Computed values

## cubic SrCl2 (110) grown on rhombohedral KDyS2 (10-14)
r²SCAN+rVV10 results
separation work: 0.491 J m⁻²
shortest interatomic distance across the interface: 2.75 Å
interface dipole: -0.389 eV